DFT results

According to HSE06, monoclinic Gd3Cu2AgO6 [C2/m] (remark: doubtful) has an effective mass of electrons of 0.63 m₀. According to r2SCAN, orthorhombic LaGaOSe2 [Aem2] has an effective mass of electrons of 1.61 m₀.